Relaxed structures from a DFT study of Cl on N's site beside Cl on N's site in free-standing monolayer h-BN

They can include metastable forms and reference structures, such as a clean host or a free molecule. Learned potentials proposed many of the starting structures, and made any amorphous part.

A slab (B81Cl2N79, charge +1, net moment 1 μB), relaxed in HSE06:
162
Lattice="22.4557 0 0 -11.2278 19.4472 0 0 0 16" pbc="T T F"
Cl 0.112 1.673 6.442
B 20.517 2.735 6.522
N 19.85 1.536 6.995
N 9.965 18.775 7.048
B 11.244 19.312 7.026
B 19.915 0.092 7.069
B 19.89 4.217 7.162
B 9.965 17.3 7.215
B 18.584 2.162 7.331
N -2.473 5.668 7.326
N 8.729 16.596 7.279
N 11.225 16.597 7.296
B 7.476 17.319 7.307
N -9.958 18.749 7.287
N 7.478 18.772 7.258
B 17.427 0.001 7.412
N 18.613 3.595 7.393
B 18.723 6.43 7.413
N -3.733 7.877 7.444
B 9.982 12.979 7.45
N 7.488 14.424 7.411
N 9.981 14.428 7.381
N 12.474 14.422 7.42
B 6.237 15.141 7.426
B 8.73 15.143 7.358
B 11.227 15.138 7.366
N -8.729 16.576 7.448
N 6.239 16.588 7.397
B -9.968 17.277 7.352
B 2.532 0.009 7.488
N 17.391 1.43 7.486
B 17.395 4.329 7.517
N 17.449 5.755 7.483
B -1.253 6.425 7.546
B 16.205 6.483 7.549
N -1.244 7.87 7.5
N 16.215 7.918 7.521
B -2.491 8.606 7.454
B -0.002 8.614 7.546
B 14.969 8.644 7.548
B 17.473 8.617 7.477
N -4.984 10.061 7.475
N -2.491 10.05 7.462
N 0 10.055 7.52
N 14.971 10.084 7.515
B -6.232 10.791 7.491
B -3.738 10.78 7.473
B -1.247 10.779 7.495
B 1.247 10.788 7.537
B 11.231 10.816 7.539
B 13.725 10.808 7.517
N -6.235 12.236 7.489
N -3.74 12.225 7.495
N -1.248 12.222 7.513
N 1.247 12.228 7.529
N 3.746 12.245 7.529
N 6.244 12.257 7.512
N 8.737 12.262 7.489
N 11.229 12.26 7.478
N 13.723 12.252 7.483
B -2.494 12.946 7.521
B -0.002 12.948 7.534
B -7.48 12.959 7.484
B -4.986 12.95 7.504
B 2.493 12.956 7.529
B 4.993 12.971 7.505
B 7.488 12.979 7.471
B 12.477 12.973 7.46
N -7.484 14.406 7.485
N -4.99 14.396 7.536
N 2.493 14.397 7.535
N 4.993 14.414 7.476
B -8.728 15.123 7.451
B -6.233 15.118 7.528
B 3.738 15.122 7.511
N 3.736 16.562 7.527
B -7.474 17.284 7.528
B 4.976 17.286 7.473
N 4.969 18.723 7.504
B 16.159 2.162 7.61
B 1.462 2.308 7.573
N 16.169 3.6 7.628
N 14.958 5.766 7.636
N 1.256 7.905 7.612
N 13.721 7.93 7.607
B 2.504 8.641 7.628
B 12.476 8.653 7.61
N 2.5 10.076 7.57
N 4.999 10.093 7.604
N 7.493 10.099 7.605
N 9.985 10.099 7.584
N 12.476 10.094 7.554
B 3.748 10.805 7.567
B 6.246 10.817 7.574
B 8.739 10.819 7.56
N -2.496 14.389 7.564
N -0.003 14.39 7.566
B -3.74 15.112 7.578
B -1.249 15.111 7.593
B 1.243 15.114 7.571
N -6.237 16.566 7.568
N -3.743 16.556 7.636
N -1.251 16.553 7.65
N 1.241 16.555 7.614
B -4.983 17.278 7.641
B 2.485 17.278 7.598
N -7.477 18.736 7.58
B 3.719 19.442 7.614
B 5.013 -0.001 7.716
N 14.933 1.433 7.671
N 2.553 1.454 7.652
B 13.694 2.161 7.729
N 13.699 3.602 7.736
B 14.934 4.328 7.674
N 12.47 5.77 7.722
B 1.262 6.483 7.746
B 11.229 6.495 7.724
B 13.715 6.491 7.658
N 3.758 7.932 7.707
N 6.251 7.937 7.727
N 8.741 7.937 7.706
N 11.23 7.935 7.667
B 5.006 8.658 7.68
B 7.497 8.66 7.681
B 9.986 8.658 7.654
B -2.493 17.275 7.68
B -0.005 17.275 7.665
N -4.985 18.722 7.72
N -2.495 18.718 7.747
N -0.007 18.716 7.722
N 2.481 18.718 7.651
B 1.236 19.44 7.716
N 5.022 1.439 7.824
N 7.499 1.437 7.832
N 9.979 1.436 7.806
N 12.459 1.434 7.758
B 3.814 2.177 7.825
B 8.745 2.164 7.832
B 11.221 2.162 7.792
N 8.742 3.605 7.841
N 11.221 3.604 7.797
B 7.508 4.335 7.849
B 9.985 4.331 7.808
B 12.461 4.329 7.756
N 0.008 5.74 7.822
N 5.013 5.776 7.845
N 7.5 5.774 7.816
N 9.985 5.772 7.776
B 3.773 6.505 7.808
B 6.261 6.501 7.799
B 8.745 6.498 7.768
B -3.732 19.442 7.773
B -1.248 19.441 7.764
B 6.272 2.167 7.855
N 1.306 3.631 7.937
N 3.786 3.611 7.883
N 6.263 3.607 7.876
B 5.035 4.342 7.875
B 2.57 4.363 7.906
N 2.523 5.78 7.863
B 0.123 4.404 8.285
Cl -0.904 3.707 9.558

A slab (B81Cl2N79), relaxed in HSE06:
162
Lattice="22.4557 0 0 -11.2278 19.4472 0 0 0 16" pbc="T T F"
N -0.049 5.814 6.417
B -1.255 6.577 6.409
N -1.252 7.998 6.386
N 1.228 7.955 6.427
B -2.501 8.7 6.44
B -0.002 8.701 6.405
N -0.001 10.137 6.429
N -2.458 5.814 6.48
B -3.711 6.512 6.533
B 1.206 6.512 6.458
N 3.709 7.921 6.546
N -3.73 7.954 6.495
B -4.979 8.662 6.549
B 2.477 8.666 6.484
N -4.986 10.104 6.542
N -2.498 10.135 6.456
N 2.487 10.109 6.489
B -3.747 10.844 6.51
B 1.249 10.848 6.472
B 3.737 10.823 6.539
B -1.249 10.856 6.455
N -3.747 12.283 6.537
N -1.248 12.294 6.498
N 1.251 12.288 6.509
B -2.499 13.01 6.538
B 0.003 13.012 6.525
B -2.256 4.394 6.589
B -0.255 4.401 6.556
N 2.42 5.758 6.553
N 17.53 5.761 6.629
B 3.683 6.475 6.59
N 6.207 7.909 6.641
N 16.242 7.92 6.611
B 4.963 8.638 6.587
B 14.987 8.634 6.636
N 4.975 10.083 6.573
N 7.471 10.068 6.634
N 14.979 10.077 6.616
B -6.236 10.814 6.582
B 6.227 10.798 6.605
B 8.724 10.783 6.645
B 13.727 10.789 6.633
N 6.233 12.242 6.608
N 8.727 12.224 6.641
N 13.726 12.23 6.628
N -6.237 12.255 6.589
N 3.743 12.267 6.558
B -4.997 12.994 6.58
B 2.502 13.002 6.553
B 4.994 12.981 6.599
B 7.484 12.954 6.635
B 14.969 12.964 6.619
N -7.489 14.405 6.647
N -5 14.436 6.619
N -2.501 14.45 6.588
N 2.507 14.444 6.598
N 5.002 14.425 6.633
N 0.004 14.452 6.578
B -3.754 15.164 6.632
B -1.249 15.17 6.61
B 1.258 15.168 6.615
B 3.76 15.159 6.642
N 1.004 3.621 6.696
N 18.945 3.62 6.735
B 2.329 4.319 6.667
B 17.62 4.32 6.712
N 4.923 5.75 6.674
N 7.444 5.752 6.734
N 12.495 5.755 6.749
N 15.018 5.757 6.714
B 6.189 6.467 6.684
B 8.709 6.466 6.727
B 11.231 6.466 6.737
B 13.752 6.469 6.715
B 16.265 6.476 6.652
N 8.715 7.905 6.692
N 11.228 7.905 6.704
N 13.74 7.91 6.68
B 7.464 8.626 6.656
B 9.972 8.621 6.687
B 12.482 8.624 6.681
N 9.974 10.061 6.663
N 12.479 10.064 6.657
B 11.226 10.779 6.657
N 11.227 12.219 6.654
B 9.978 12.937 6.662
B 12.476 12.94 6.654
N 7.489 14.396 6.662
N 9.98 14.374 6.704
N 12.477 14.377 6.694
B -6.253 15.148 6.665
B 6.254 15.139 6.677
B 8.739 15.103 6.715
B 13.718 15.109 6.701
N -6.266 16.592 6.735
N -3.763 16.605 6.691
N -1.251 16.61 6.669
N 1.263 16.609 6.671
N 3.773 16.602 6.697
N 6.27 16.584 6.743
B -5.021 17.319 6.745
B -2.509 17.323 6.707
B 0.007 17.325 6.696
B 2.523 17.324 6.711
N 0.009 18.764 6.749
B 7.441 0.025 6.799
B 9.972 0.026 6.773
B 12.503 0.027 6.772
B 15.033 0.029 6.8
N 7.421 1.463 6.826
N 9.967 1.464 6.802
N 12.511 1.466 6.799
N 15.06 1.469 6.821
B 6.14 2.168 6.841
B 8.694 2.17 6.812
B 11.239 2.171 6.801
B 13.785 2.173 6.805
B 16.342 2.176 6.835
N 3.589 3.6 6.779
N 6.15 3.605 6.801
N 8.697 3.607 6.801
N 11.239 3.609 6.796
N 13.783 3.61 6.791
N 16.342 3.614 6.78
B 4.881 4.309 6.751
B 7.428 4.314 6.78
B 9.968 4.315 6.785
B 12.508 4.317 6.78
B 15.055 4.318 6.763
N 9.969 5.753 6.755
B 11.229 15.083 6.77
N -8.742 16.546 6.788
N 8.747 16.54 6.804
B -7.521 17.303 6.82
B 5.031 17.318 6.751
B 7.524 17.295 6.828
N -5.047 18.76 6.803
N -2.52 18.763 6.761
N 2.537 18.764 6.763
N 5.063 18.763 6.809
B 4.911 0.023 6.869
B 17.561 0.029 6.882
N 4.859 1.463 6.889
N 17.624 1.475 6.905
B 3.561 2.163 6.903
N 11.231 16.507 6.939
N 7.57 18.741 6.922
N -7.565 18.751 6.917
N 2.253 1.461 7.047
B 0.943 2.209 7.029
B 18.927 2.179 6.951
B 9.988 17.221 7.006
B 12.474 17.226 6.991
B 2.395 0 7.116
B 8.833 19.428 7.145
N 20.194 1.435 7.163
N -9.989 18.628 7.311
N 9.998 18.619 7.344
B -0.952 2.033 7.561
B 11.242 19.039 7.916
Cl -1.074 3.079 9.057
Cl 0.055 0.148 9.614

A slab (B81Cl2N79), relaxed in HSE06:
162
Lattice="22.4557 0 0 -11.2278 19.4472 0 0 0 16" pbc="T T F"
Cl -1.922 3.569 6.534
Cl 0.119 1.344 7.172
B 1.474 2.208 8.115
B 11.276 19.265 8.227
N 2.587 1.405 8.396
B -1.569 3.226 8.419
N 1.301 3.56 8.371
B -0.051 4.132 8.542
N -9.921 18.69 8.485
N 10.006 18.798 8.54
B -8.664 19.409 8.509
B 2.529 4.303 8.608
B 20.007 0.231 8.696
B 3.813 2.147 8.651
N 3.775 3.58 8.687
N 2.486 5.722 8.736
B 9.988 17.337 8.749
N -7.448 18.706 8.738
N 5.029 1.422 8.818
N 20.014 1.681 8.767
B 5.011 4.313 8.835
N -0.046 5.61 8.762
B 1.195 6.39 8.769
B 3.731 6.461 8.821
N 1.219 7.848 8.847
N 8.751 16.625 8.84
N 11.238 16.597 8.81
B -9.948 17.261 8.753
B 7.515 17.386 8.848
N 7.544 18.844 8.84
B -6.198 19.429 8.837
B 6.268 2.153 8.932
N 6.251 3.592 8.934
N 4.988 5.749 8.866
B 6.232 6.48 8.948
N 3.729 7.898 8.858
N 6.228 7.921 8.95
B -0.023 8.581 8.934
B 2.466 8.597 8.861
B 4.976 8.634 8.903
N 2.483 10.048 8.892
N 4.982 10.078 8.907
B 1.236 10.769 8.936
B 3.73 10.789 8.9
B 6.229 10.812 8.936
N 3.744 12.238 8.911
N 6.238 12.259 8.922
B 2.495 12.954 8.941
B 4.991 12.978 8.911
B 7.484 12.992 8.938
N 5.005 14.428 8.912
N 7.495 14.442 8.908
N 9.981 14.438 8.947
B 3.752 15.137 8.946
B 11.23 15.148 8.93
B 6.252 15.172 8.9
B 8.738 15.172 8.9
N -8.71 16.558 8.891
N 6.27 16.625 8.893
B -7.456 17.265 8.872
B 17.487 0.053 8.997
N 7.502 1.43 9.025
B 7.491 4.321 9.024
N 7.479 5.762 9.023
B -1.286 6.382 8.964
N -1.263 7.847 9.009
B 7.474 8.65 9.005
N -0.008 10.034 8.969
N 7.477 10.094 8.986
B -1.249 10.765 9.045
B 8.723 10.821 9.024
N 1.249 12.218 8.961
N 8.729 12.267 8.988
B 0.004 12.94 9.012
B 9.975 12.99 9.006
N 0.011 14.386 9.03
N 2.506 14.4 8.962
N 12.475 14.422 9.012
B -8.721 15.118 9.002
B 1.258 15.116 9.01
N -6.219 16.552 8.986
N 1.261 16.559 9.044
N 3.76 16.58 8.976
B -4.967 17.268 9.002
B 2.508 17.291 9.039
B 5.007 17.32 8.956
N -4.967 18.711 8.962
N 5.01 18.755 9.021
B -3.72 19.435 9.024
B 12.484 -0.002 9.148
B 14.982 0.013 9.121
N 9.985 1.434 9.143
B 8.744 2.157 9.094
B 18.707 2.217 9.109
N 8.731 3.599 9.103
B 19.806 4.291 9.067
B 8.723 6.489 9.095
N 8.72 7.931 9.08
B -2.501 8.594 9.136
B 9.966 8.656 9.135
N -2.495 10.046 9.121
N 9.968 10.1 9.1
B 11.216 10.82 9.132
N -3.736 12.223 9.146
N -1.242 12.214 9.052
N 11.219 12.265 9.079
B -4.982 12.947 9.15
B -2.486 12.939 9.095
B -7.483 12.96 9.146
B 12.47 12.978 9.087
N -7.478 14.402 9.078
N -4.979 14.391 9.106
N -2.483 14.384 9.086
B -6.223 15.11 9.061
B -3.728 15.106 9.085
B -1.235 15.107 9.064
N -3.726 16.549 9.059
N -1.234 16.551 9.076
B -2.477 17.271 9.072
B 0.014 17.277 9.08
N -2.48 18.714 9.078
N 0.01 18.718 9.119
N 2.506 18.73 9.104
B -1.234 19.439 9.116
N 12.471 1.438 9.214
N 14.963 1.447 9.24
N 17.461 1.471 9.152
B 11.227 2.16 9.201
N 11.212 3.602 9.235
B 9.973 4.325 9.174
N -2.551 5.729 9.159
N 9.965 5.768 9.176
B 11.21 6.493 9.243
N 11.209 7.936 9.221
N 12.46 10.1 9.212
B -3.739 10.778 9.177
B 13.712 10.814 9.221
B 16.214 10.8 9.245
N -6.238 12.241 9.187
N 13.716 12.256 9.158
B 13.715 2.164 9.275
B 16.208 2.175 9.291
B 12.452 4.328 9.308
N 12.449 5.771 9.324
B 18.682 6.468 9.319
N -3.76 7.91 9.278
N 13.699 7.937 9.343
B 17.453 8.636 9.315
B 12.457 8.657 9.262
B 14.951 8.653 9.342
N -4.996 10.077 9.254
N 14.957 10.094 9.279
N 13.69 3.604 9.351
N 16.157 3.608 9.444
N 18.599 3.625 9.389
B 14.927 4.33 9.425
N 14.934 5.774 9.45
B 13.696 6.494 9.378
B 16.185 6.496 9.446
N 16.194 7.936 9.388
B 17.388 4.339 9.466
N 17.421 5.779 9.465

A slab (B81Cl2N79, charge -1, net moment 1 μB), relaxed in HSE06:
162
Lattice="22.4557 0 0 -11.2278 19.4472 0 0 0 16" pbc="T T F"
N 16.165 3.628 6.618
B 17.394 4.361 6.64
N -4.953 18.705 6.643
N 5.001 1.416 6.709
N 7.491 1.429 6.704
N 9.981 1.438 6.722
N 12.471 1.446 6.73
N 14.965 1.459 6.721
B 6.233 2.141 6.74
B 8.728 2.156 6.73
B 11.221 2.165 6.728
B 13.714 2.173 6.708
B 16.21 2.186 6.687
N 11.203 3.609 6.735
N 13.689 3.617 6.685
N 18.621 3.653 6.664
B 12.444 4.336 6.721
B 14.927 4.344 6.659
N 12.44 5.781 6.747
N 14.928 5.787 6.69
N 17.415 5.792 6.714
B 13.685 6.506 6.742
B 16.175 6.509 6.728
B -6.217 15.111 6.742
N -6.201 16.542 6.679
N -3.711 16.545 6.702
B -7.452 17.265 6.699
B -4.961 17.266 6.667
B -2.469 17.271 6.723
N -7.424 18.691 6.65
N -2.471 18.713 6.698
B -6.205 19.422 6.656
B -3.721 19.433 6.677
B -1.232 19.441 6.725
B 12.491 0.003 6.768
B 14.995 0.02 6.811
N 2.515 1.381 6.818
N 17.462 1.486 6.761
B 3.732 2.112 6.806
B 18.7 2.221 6.826
N 6.215 3.584 6.816
N 8.712 3.6 6.769
B 7.457 4.313 6.821
B 9.954 4.328 6.771
N 9.949 5.772 6.809
B 11.194 6.501 6.8
N 11.196 7.944 6.844
N 13.69 7.947 6.792
N 16.186 7.944 6.792
B 17.446 8.643 6.844
B 12.445 8.67 6.839
B 14.941 8.665 6.808
N 14.951 10.103 6.84
B 16.209 10.809 6.844
N -6.236 12.244 6.83
B -7.485 12.974 6.833
B -4.979 12.951 6.816
N -7.472 14.406 6.794
N -4.967 14.386 6.763
N -2.472 14.383 6.814
B -8.72 15.145 6.837
B -3.719 15.106 6.756
B -1.225 15.108 6.83
N -8.703 16.57 6.788
N -1.221 16.551 6.78
B 0.024 17.279 6.802
N 0.019 18.722 6.761
N 2.515 18.737 6.819
B -8.669 19.395 6.781
B 17.513 0.058 6.908
N 3.707 3.548 6.907
B 4.95 4.283 6.897
N 7.453 5.757 6.879
B 6.198 6.464 6.948
B 8.699 6.489 6.869
B 18.673 6.474 6.85
N -3.766 7.913 6.884
N 8.703 7.934 6.916
B 9.95 8.667 6.903
N -4.999 10.081 6.861
N -2.496 10.051 6.944
N 9.958 10.111 6.948
N 12.452 10.111 6.878
B -3.74 10.784 6.889
B 11.207 10.842 6.931
B 13.704 10.831 6.865
N -3.731 12.224 6.857
N -1.236 12.215 6.931
N 13.713 12.268 6.873
B -2.48 12.942 6.868
B 0.012 12.943 6.949
B 12.467 13.008 6.925
N 0.021 14.388 6.9
N 12.477 14.445 6.931
B 1.269 15.12 6.92
N 1.272 16.564 6.868
B -9.941 17.334 6.926
B 2.521 17.296 6.883
N -9.898 18.74 6.925
N 5.024 18.768 6.897
B 1.17 1.881 7.034
B 2.417 4.188 7.009
B 19.835 4.302 6.978
N -2.55 5.728 6.973
N 4.951 5.727 6.965
B 3.685 6.412 7.03
N -1.268 7.855 7.031
N 6.207 7.911 6.995
B -2.505 8.604 6.959
B 4.954 8.617 7.043
B 7.455 8.651 6.977
N -0.006 10.034 7.028
N 7.468 10.098 7.017
B -1.245 10.769 6.972
B 1.241 10.768 7.04
B 8.715 10.838 7.003
N 1.256 12.219 7.009
N 8.729 12.286 7.04
N 11.216 12.284 6.965
B 2.503 12.957 7.023
B 9.977 13.026 7.024
N 2.515 14.404 6.987
B 3.765 15.146 7.004
B 11.238 15.207 7.019
N 3.773 16.589 6.958
N 6.287 16.643 7.048
B 5.027 17.33 6.974
N 7.568 18.868 7.042
B 20.086 0.221 7.132
N 20.002 1.701 7.113
N 1.16 3.397 7.055
B -0.071 4.118 7.124
N -0.071 5.601 7.099
N 2.433 5.654 7.055
B -1.284 6.398 7.053
B 1.183 6.362 7.088
N 1.21 7.832 7.085
N 3.706 7.868 7.061
B -0.02 8.58 7.055
B 2.458 8.582 7.077
N 2.481 10.04 7.072
N 4.974 10.07 7.065
B 3.728 10.787 7.071
B 6.222 10.818 7.055
N 3.748 12.239 7.063
N 6.242 12.27 7.074
B 4.997 12.988 7.069
B 7.491 13.021 7.072
N 5.016 14.438 7.056
N 7.512 14.473 7.089
N 9.991 14.471 7.059
B 6.269 15.194 7.07
B 8.765 15.233 7.09
N 11.254 16.645 7.052
N 8.79 16.69 7.107
B 7.55 17.414 7.074
B 10.05 17.473 7.118
N 10.091 18.939 7.165
B 0.233 0.223 7.389
B -1.613 2.949 7.513
Cl -1.392 3.197 9.323
Cl 0.472 0.332 9.382

A slab (B81Cl2N79, charge -1, net moment 1 μB), relaxed in HSE06:
162
Lattice="22.4557 0 0 -11.2278 19.4472 0 0 0 16" pbc="T T F"
Cl -0.769 2.62 5.759
B -1.62 2.868 7.354
B 19.872 4.248 7.718
N 19.974 1.661 7.81
N -2.534 5.701 7.761
B 20.058 0.22 7.907
B -1.272 6.386 7.898
B 18.694 6.448 7.886
N -3.759 7.897 7.882
N -1.264 7.854 7.879
B -2.499 8.594 7.865
B -0.019 8.574 7.937
B 17.456 8.627 7.922
N -2.494 10.047 7.871
N -0.004 10.034 7.926
N -4.996 10.071 7.9
B -3.737 10.775 7.883
B -1.244 10.763 7.898
B 16.215 10.796 7.917
N -6.235 12.237 7.904
N -3.731 12.22 7.891
N -1.235 12.213 7.911
N 13.715 12.259 7.932
B -4.977 12.944 7.903
B -2.48 12.936 7.911
B 0.013 12.938 7.943
B -7.482 12.964 7.916
B 12.469 12.993 7.94
N -7.473 14.401 7.92
N -4.969 14.383 7.921
N -2.473 14.381 7.939
N 12.477 14.436 7.933
N 9.99 14.461 7.947
B -8.718 15.135 7.935
B -6.215 15.106 7.934
B -3.719 15.102 7.948
B 11.236 15.186 7.944
B 0.184 0.21 8.05
B 18.677 2.22 8.045
N 17.419 5.782 8.02
N 1.214 7.838 8.002
N 16.191 7.934 7.987
B 2.456 8.578 8.03
B 14.948 8.654 8.002
N 2.483 10.039 7.995
N 4.975 10.065 8.038
N 7.468 10.091 8.044
N 9.96 10.103 8.03
N 12.454 10.102 8
N 14.954 10.093 7.954
B 1.241 10.763 7.958
B 3.728 10.781 8.007
B 6.221 10.809 8.026
B 8.715 10.827 8.018
B 11.209 10.829 7.996
B 13.708 10.818 7.961
N 1.257 12.216 7.955
N 3.75 12.235 7.987
N 6.243 12.263 7.995
N 8.73 12.277 7.983
N 11.217 12.274 7.961
B 2.503 12.951 7.976
B 4.997 12.98 7.988
B 7.49 13.01 7.98
B 9.976 13.011 7.963
N 0.021 14.385 7.969
N 2.516 14.4 7.989
N 5.017 14.432 7.986
N 7.513 14.465 7.965
B -1.225 15.105 7.975
B 1.268 15.115 7.999
B 3.765 15.139 8.002
B 6.267 15.184 7.981
B 8.762 15.22 7.953
N -6.202 16.54 7.969
N -3.713 16.542 7.991
N -1.222 16.548 8.021
N -8.705 16.568 7.96
N 1.271 16.559 8.043
N 3.772 16.582 8.037
N 6.287 16.634 7.996
N 11.25 16.636 7.958
N 8.792 16.682 7.95
B -9.946 17.316 7.98
B -7.446 17.261 7.987
B -4.958 17.263 8.004
B -2.469 17.268 8.032
B 5.024 17.323 8.042
B 7.543 17.403 7.977
B 10.046 17.452 7.958
N -9.918 18.743 8.034
N -7.424 18.689 8.036
N 7.564 18.852 7.986
N 10.104 18.941 7.968
B 17.503 0.053 8.086
N 2.524 1.375 8.112
N 5.008 1.408 8.118
N 7.494 1.423 8.137
B 3.743 2.115 8.132
B 6.239 2.139 8.141
N 18.617 3.647 8.071
B 17.402 4.354 8.136
N -0.066 5.63 8.09
B 1.173 6.365 8.084
B 3.673 6.404 8.142
B 6.194 6.459 8.146
B 8.699 6.482 8.147
B 11.197 6.493 8.149
B 13.692 6.498 8.134
B 16.184 6.498 8.057
N 3.704 7.864 8.091
N 6.207 7.906 8.112
N 8.705 7.927 8.108
N 11.199 7.937 8.097
N 13.694 7.939 8.064
B 4.95 8.61 8.081
B 7.453 8.642 8.088
B 9.952 8.657 8.078
B 12.449 8.659 8.054
B 0.022 17.276 8.061
B 2.519 17.291 8.072
N -4.952 18.701 8.054
N -2.471 18.709 8.084
N 0.017 18.717 8.118
N 2.512 18.731 8.136
N 5.02 18.758 8.101
B -8.657 19.406 8.06
B -6.196 19.421 8.07
B -3.717 19.43 8.093
B -1.231 19.437 8.126
B 12.489 -0.001 8.157
B 14.989 0.015 8.161
N 9.981 1.432 8.169
N 12.469 1.44 8.207
N 14.959 1.453 8.231
N 17.449 1.477 8.177
B 1.177 1.915 8.157
B 8.731 2.151 8.165
B 11.221 2.16 8.199
B 13.711 2.169 8.234
B 16.201 2.185 8.232
N 1.156 3.384 8.244
N 3.706 3.543 8.158
N 6.216 3.579 8.164
N 8.714 3.594 8.182
N 11.205 3.603 8.211
N 13.689 3.612 8.242
N 16.166 3.624 8.242
B 2.395 4.179 8.185
B 4.946 4.28 8.163
B 7.457 4.308 8.171
B 9.956 4.322 8.19
B 12.447 4.331 8.214
B 14.931 4.339 8.22
N 2.429 5.651 8.166
N 4.949 5.723 8.161
N 7.454 5.752 8.161
N 9.951 5.766 8.169
N 12.443 5.774 8.177
N 14.933 5.781 8.153
B -0.097 4.158 8.486
Cl -0.756 3.929 10.241

A slab (B81Cl2N79), relaxed in HSE06:
162
Lattice="22.4557 0 0 -11.2278 19.4472 0 0 0 16" pbc="T T F"
Cl -0.672 2.529 5.848
B 20.678 2.73 7.218
N 19.92 1.606 7.731
B 19.876 4.221 7.77
B 20.028 0.16 7.928
N -2.492 5.672 7.929
B 18.624 2.202 7.988
N 18.6 3.63 8.013
B 18.713 6.436 8.03
N 7.545 18.829 8.013
B 17.48 0.034 8.079
N 17.423 1.465 8.133
B 17.386 4.349 8.137
N 17.433 5.774 8.1
N -3.741 7.883 8.068
N -1.25 7.851 8.138
N 16.203 7.931 8.133
B -2.49 8.595 8.084
B 17.467 8.622 8.095
N -2.487 10.043 8.082
N -4.986 10.065 8.085
N 14.963 10.094 8.129
B -6.234 10.796 8.096
B -3.732 10.776 8.074
B -1.24 10.768 8.111
B 13.717 10.821 8.141
N -6.231 12.238 8.078
N -3.73 12.22 8.067
N -1.235 12.214 8.098
N 1.258 12.222 8.147
N 13.721 12.263 8.116
B -4.976 12.947 8.066
B -2.481 12.94 8.076
B 0.012 12.942 8.115
B -7.478 12.967 8.089
B 12.475 12.995 8.128
N -7.474 14.408 8.081
N -4.972 14.388 8.062
N -2.477 14.384 8.073
N 0.017 14.387 8.104
N 2.513 14.402 8.13
N 5.016 14.431 8.138
N 12.479 14.441 8.117
N 7.515 14.464 8.136
N 9.993 14.462 8.135
B -8.719 15.14 8.103
B -6.218 15.112 8.074
B -3.723 15.107 8.069
B -1.231 15.108 8.09
B 1.263 15.116 8.116
B 3.761 15.136 8.127
B 6.264 15.175 8.123
B 8.762 15.211 8.121
B 11.238 15.185 8.128
N -3.721 16.549 8.083
N -8.712 16.579 8.12
N -6.211 16.551 8.089
N -1.23 16.552 8.101
N 1.264 16.56 8.12
N 3.764 16.579 8.117
N 6.279 16.624 8.095
N 11.246 16.64 8.137
N 8.787 16.676 8.093
B -7.453 17.272 8.122
B -4.965 17.271 8.099
B -2.476 17.273 8.104
B 0.015 17.278 8.123
B 2.51 17.289 8.13
B 5.012 17.312 8.105
B 7.53 17.377 8.07
B 10.038 17.437 8.114
N -4.963 18.712 8.134
N -2.479 18.716 8.135
N 5.006 18.75 8.115
N 10.084 18.938 8.102
B 12.479 0 8.178
B 14.974 0.01 8.165
B 0.165 0.205 8.239
N 5.002 1.424 8.22
N 7.49 1.433 8.195
N 9.977 1.437 8.202
N 12.462 1.442 8.219
N 14.945 1.45 8.218
B 6.242 2.15 8.224
B 8.73 2.159 8.216
B 11.216 2.164 8.228
B 13.699 2.17 8.238
B 16.176 2.18 8.205
N 16.16 3.618 8.229
B 14.924 4.339 8.244
N 14.941 5.779 8.221
B -1.258 6.394 8.167
B 13.698 6.5 8.231
B 16.191 6.497 8.156
N 1.238 7.867 8.239
N 11.211 7.942 8.244
N 13.705 7.941 8.202
B -0.008 8.59 8.185
B 2.483 8.607 8.248
B 9.966 8.664 8.246
B 12.46 8.664 8.209
B 14.957 8.655 8.156
N 0.002 10.04 8.158
N 2.495 10.056 8.213
N 4.988 10.079 8.245
N 7.481 10.1 8.243
N 9.972 10.109 8.219
N 12.465 10.106 8.179
B 1.249 10.774 8.173
B 3.742 10.795 8.214
B 6.235 10.819 8.228
B 8.727 10.833 8.216
B 11.22 10.833 8.185
N 3.755 12.243 8.18
N 6.25 12.269 8.192
N 8.738 12.281 8.183
N 11.225 12.278 8.157
B 2.505 12.956 8.152
B 5.002 12.983 8.17
B 7.497 13.01 8.171
B 9.984 13.011 8.158
B -9.952 17.322 8.154
N -7.438 18.707 8.164
N 0.009 18.721 8.153
N 2.502 18.73 8.158
N -9.933 18.758 8.219
B -8.668 19.421 8.224
B -6.203 19.433 8.172
B -3.723 19.438 8.154
B -1.238 19.442 8.163
N 2.512 1.402 8.289
B 3.748 2.133 8.272
N 3.723 3.564 8.297
N 6.226 3.591 8.26
N 8.719 3.601 8.251
N 11.206 3.607 8.256
N 13.688 3.611 8.262
B 4.971 4.3 8.288
B 7.471 4.319 8.267
B 9.962 4.329 8.262
B 12.446 4.334 8.263
N 4.971 5.74 8.31
N 7.469 5.762 8.286
N 9.962 5.772 8.273
N 12.451 5.777 8.26
B 1.227 6.421 8.332
B 3.713 6.435 8.323
B 6.219 6.475 8.297
B 8.715 6.491 8.278
B 11.207 6.498 8.261
N 3.727 7.886 8.292
N 6.225 7.919 8.291
N 8.719 7.936 8.271
B 4.974 8.63 8.278
B 7.472 8.654 8.27
B 1.183 1.939 8.402
B 2.446 4.222 8.37
N -0.019 5.68 8.435
N 2.463 5.683 8.365
N 1.187 3.439 8.515
B 0.087 4.3 8.868
Cl -1.025 3.706 10.151
